Simulation summary

transition-state theory on r2SCAN+rVV10 predicts that the reaction Si-N + H2O → Si-OH + H-N of one molecule with one Si-N bond in a-SiCN:H with 39 at.% H (modeled as Si<sub>36</sub>N<sub>22</sub>C<sub>28</sub>H<sub>54</sub>) (at one 1.77 Å bond picked as typical, with the attacked Si bonded to 1 N and 3 C, and the leaving N to 3 Si at angles of 113° and 119° to the bond) (remark: not checked against measurements; the glass is a bond-switching model; no tunnelling or back reaction) has a log10 of the pre-exponential factor in s⁻¹ at 900 °C, including the zero-point contribution of 11.4.
transition-state theory on rev-vdW-DF2//r2SCAN+rVV10 predicts that the reaction Al(iBu)3 → C12H26Al* + H* (by C-H scission; Al(iBu)3 = triisobutylaluminium) on clean Mo(110) (1.54 nm² cell, gas at 10 Pa) (remark: this method missed its lab check on sticking probabilities; a lower path may exist; assumes that the H is carried off; with estimated vibrations) has a log10 of the site-normalised net rate (s⁻¹) at 150 °C, parallel reactions not considered of 4.3, a log10 of the site-normalised net rate (s⁻¹) at 250 °C, parallel reactions not considered of 4.2, a log10 of the site-normalised net rate (s⁻¹) at 350 °C, parallel reactions not considered of 4.2 and a log10 of the site-normalised net rate (s⁻¹) at 450 °C, parallel reactions not considered of 4.1.
r2SCAN+rVV10 predicts that wurtzite-type GaN with scandium on 25% of the cation sites, filling adjoining basal planes sequentially (stress-free, Ga36Sc12N48 cell) (remark: not checked against measurements) has a c-axis longitudinal speed of sound under open-circuit conditions of 7.85 km/s.
CCSD(T)//ωB97X-D3(BJ) gives the gas-phase dissociative electron attachment e⁻ + SnMe2(vinyl) → SnMe2 + C2H3⁻ (remark: not checked against measurements) a thermodynamic threshold (T = 0 K) of 1.35 eV.